Computed values

- tetragonal WO₃ in P4/nmm, No. 129, (110) plane strained biaxially by -3%: MACE-MPA-0 (machine-learned potential) elastic strain energy 43.16 meV/atom, ⟨σ∥⟩ (tension positive) -18.03 GPa
- ScCdInO4 in R3m, -1% biaxial strain in the (11-20) plane: PET-OMAD-S (machine-learned potential) elastic strain energy 1.398 meV/atom, ⟨σ∥⟩ (tension positive) -1.603 GPa